Simulation summary

At the PBEsol level, monoclinic Cd2Ge2AsP3 in C2 shows a mean electron effective mass of 0.05 electron masses.

At the r2SCAN+SOC level, a neutral Mg vacancy in MgPbSnS3 in P3m1 (24-atom cell, from the pure elements) shows a formation energy of 2.45 eV.

At the r2SCAN level, Zr3AlC2 MAX phase in P63/mmc shows a density of states within about 0.4 eV of the Fermi level of 0.265 states/eV per atom.

At the PBEsol level, an indium dopant on a zinc site (InZn) (next to 4 Al, 4 Ta and 4 Zn) in orthorhombic Al3Zn3Ta2 in Pmmm (1 of 12 replaced) shows a density of states within about 0.4 eV of the Fermi level of 0.371 states/eV per atom.

According to HSE06, the (100) orthorhombic VOF surface in Pnma (10.5 Å thick layer) has an ionization potential of 6.18 eV.

At the PBEsol level, a (111) film of Ti6In2N (about 10 Å thick (on the ordered crystal's own axes)) shows a lattice constant a of 5.847 Å, a mean distance to the nearest neighbour of 2.240 Å and a height between the outermost atoms of 7.819 Å.

At the PBEsol level, tetragonal FeRu2Ti3 in P4/mmm shows a formation energy of -0.65 eV per atom.

At the HSE06 level, the (010) orthorhombic In5Ag surface in Cmmm (19.6 Å thick layer) shows a work function of 4.10 eV.

At the optPBE-vdW level, the (010) orthorhombic Al2InSc2N5 surface in Imm2 (8.8 Å thick layer) shows an ionization potential of 4.38 eV.

At the LDA level, Ru3GeSi2 in P4/mmm shows a density of states within about 0.2 eV of the Fermi level of 0.154 states/eV per atom.

According to r2SCAN+rVV10, a neutral phosphorus-on-germanium antisite defect (PGe) in monoclinic PbGeP2O8 in C2/c (48-atom simulation cell, with respect to the elemental phases) (remark: doubtful: it includes the strain energy of another functional's geometry) has a formation energy of 3.07 eV.

According to WC, the (101) tetragonal Al2BaTe4 surface in P4/nbm (7.8 Å thick layer) has a calculated band gap of 1.99 eV.

At the r2SCAN level, HfZrNb3MoN6 in Amm2 shows a volume of 10.9 Å³ per atom.

According to r2SCAN, the (10-10) rhombohedral ZnPt2RhSc4 surface in R-3m (4.0 Å thick layer) has a mean distance to the nearest neighbour of 2.589 Å, a distance between the film's outermost nuclei of 3.547 Å and a shortest distance between two atoms of 2.475 Å.

At the PBEsol level, a neutral Ta-on-Hf antisite in a sheet of HfZrTaSe6 (36-atom cell, from the pure elements) shows a formation energy of 1.49 eV.

According to HSE06, the (11-20) rhombohedral Sc3La2 surface in R-3m (5.1 Å thick layer) has a work function of 2.92 eV.

According to PET-MAD-S 1.6 (machine-learned potential), the (001) monoclinic Mo4W2Ta2Ti surface in C2/m (13.4 Å thick layer) has a surface energy of 2.87 J/m².

According to r2SCAN, neutral interstitial nitrogen (N_i) in trigonal Al2TaTi3N2 in P3m1 (32-atom simulation cell, with respect to the elemental phases) has a formation energy of -1.12 eV.

According to r2SCAN, a tellurium dopant on a chlorine site (TeCl) in monoclinic BaH2O7Cl2 in C2/c (1 of 4 replaced) has a substitution energy of -1.90 eV.

At the r2SCAN-L level, neutral interstitial aluminum (Al_i) in trigonal Al2Zr3HfC2 in P3m1 (32-atom supercell) shows a density of states within about 0.4 eV of the Fermi level of 0.324 states/eV per atom.

According to HSE06+D3(BJ), ZrSnSe4 in Cmc21 has a calculated widest gap near the Fermi level of 1.051 eV and a calculated gap between filled and empty levels of 1.051 eV.

According to LDA, the (100) orthorhombic HgCs2ClBr3 surface in Immm (5.4 Å thick layer) has an electron affinity of 3.92 eV.

According to r2SCAN, the neutral rubidium vacancy (VRb) in tetragonal RbCsTe in P4/nmm (24-atom simulation cell, with respect to the elemental phases) has a formation energy of 2.93 eV.

At the HSE12s+SOC level, the (11-20) surface of In2Ga3PSb4 in R3m (4.3 Å film) (remark: doubtful: it includes the strain energy of another functional's geometry) shows a surface energy of 0.33 J/m².